Calculated properties

| formula | symmetry | system | functional | result | experimental value |
|---|---|---|---|---|---|
| Ni2NbSi2 | I4/mmm | - | r²SCAN, from the Fermi surface | mean plasma frequency 3.70 eV | - |
| Li2AgFeF6 | R3 | - | r²SCAN+U | largest atomic moment 4.07 μB; magnetisation 0.00 T; lead of parallel spins over the best other order -1 meV per magnetic atom | - |
| PdBaP | P-6m2 | wavelength: 633, thickness: 10 | r2SCAN | least plasma energy over polarisations 1.08 eV; width of the clear window above the lowest plasmon 0.00 eV; reflectance at 633 nm 47 %; plasmonic quality −ε1/ε2 at 633 nm 0.00; lightness L* 77; redness a* -6 | - |
| ZnBePt2 | P4/mmm | - | r2SCAN | resistivity at 300 K 4 μΩ cm | - |
| Cr2K2O7 | Cm | - | r2SCAN | density 2.55 g/cm³; energy above competing phases 37 meV/atom; cohesive energy 4.59 eV/atom | Cr2K2O7 (P-1): cohesive energy = 4777.4 kJ/mol (298 K); Cr2K2O7 (lopezite, P-1): density = 2.7 g/cm³ |
| MgGeN2 | I-42d | - | r2SCAN | formation energy -0.7 eV/atom | - |
| Th3CaAs4 | Pm-3m | - | r2SCAN | formation energy -1.6 eV/atom | - |
| RaPb2Cl6 | Immm | - | r²SCAN+rVV10 | magnetic moment 0.0 μB/atom | - |